Computed values

Compound & Space group & Functional & Largest single-site spin moment (m$_{max}$) [Bohr magnetons] \\
\hline
Hf$_{2}$TiVO$_{8}$ & C2/m, no. 12 & GGA-PBE & 0.786 \\
PbMn$_{2}$GeO$_{6}$ & P4mm, no. 99 & GGA-PBEsol & 2.244 \\